Simulation summary

[r2SCAN+rVV10] RbH2SeI (space group Pmma): size of the H NMR quadrupolar coupling CQ = 0.102 MHz, highest nuclear quadrupole resonance frequency of hydrogen = 0.080 MHz, Vzz at the Se nucleus = -45.4 ×10²¹ V/m², η of the EFG at Se = 0.54, Vzz at the I nucleus = -4.31 ×10²¹ V/m², η of the EFG at I = 0.59
[r2SCAN] VMoMn4 intermetallic (space group C2): size of the Mo NMR quadrupolar coupling CQ = 0.941 MHz, highest nuclear quadrupole resonance frequency of molybdenum = 0.259 MHz
[r2SCAN] tantalum vanadium sulfide Ta3VS6 (space group P6_322): size of the S NMR quadrupolar coupling CQ = 4.07 MHz, highest nuclear quadrupole resonance frequency of sulfur = 2.04 MHz
[r2SCAN+rVV10] indium bismuth telluride In2BiTe (space group R-3m): size of the Bi NMR quadrupolar coupling CQ = 69.2 MHz, highest nuclear quadrupole resonance frequency of bismuth = 11.5 MHz, Vzz at the Te nucleus = -1.76 ×10²¹ V/m², η of the EFG at Te = 0.00
[r2SCAN+rVV10] Rb2KInBr6 (space group P21/c): size of the K NMR quadrupolar coupling CQ = 0.688 MHz, highest nuclear quadrupole resonance frequency of potassium = 0.356 MHz, Vzz at the In nucleus = 1.33 ×10²¹ V/m², η of the EFG at In = 0.41, size of the In NMR quadrupolar coupling CQ = 24.8 MHz, highest nuclear quadrupole resonance frequency of indium = 4.08 MHz
[r2SCAN] thorium hafnium cobalt hydride ThHfCo2H6 (space group R-3m): size of the Hf NMR quadrupolar coupling CQ = 990 MHz, highest nuclear quadrupole resonance frequency of hafnium = 212 MHz, Vzz at the Co nucleus = -1.54 ×10²¹ V/m², η of the EFG at Co = 0.00, size of the Co NMR quadrupolar coupling CQ = 15.7 MHz, highest nuclear quadrupole resonance frequency of cobalt = 3.36 MHz
[r2SCAN] Cs2Th(NO3)6 (space group P21/c): size of the Th NMR quadrupolar coupling CQ = 641 MHz, highest nuclear quadrupole resonance frequency of thorium = 181 MHz
[r2SCAN] hafnium zirconium nickel phosphide HfZrNiP (space group P2_1/m): size of the Zr NMR quadrupolar coupling CQ = 13.6 MHz, highest nuclear quadrupole resonance frequency of zirconium = 3.89 MHz, Vzz at the Ni nucleus = -2.42 ×10²¹ V/m², η of the EFG at Ni = 0.56, size of the Ni NMR quadrupolar coupling CQ = 9.50 MHz, highest nuclear quadrupole resonance frequency of nickel = 4.99 MHz
[r2SCAN+rVV10] LaPuNIBr2 (space group C2/m): size of the N NMR quadrupolar coupling CQ = 1.02 MHz, highest nuclear quadrupole resonance frequency of nitrogen = 0.980 MHz, Vzz at the I nucleus = 6.30 ×10²¹ V/m², η of the EFG at I = 0.14, size of the I NMR quadrupolar coupling CQ = 105 MHz, highest nuclear quadrupole resonance frequency of iodine = 31.3 MHz
[r2SCAN] La8CoNiIr2 intermetallic (space group Cmmm): size of the Ni NMR quadrupolar coupling CQ = 26.8 MHz, highest nuclear quadrupole resonance frequency of nickel = 14.2 MHz
[r2SCAN+rVV10] CaLaPS (space group R3m): size of the S NMR quadrupolar coupling CQ = 1.76 MHz, highest nuclear quadrupole resonance frequency of sulfur = 0.882 MHz
[r2SCAN] magnesium platinum germanide MgPt4Ge2 (space group P4_2/mnm): size of the Ge NMR quadrupolar coupling CQ = 33.0 MHz, highest nuclear quadrupole resonance frequency of germanium = 5.33 MHz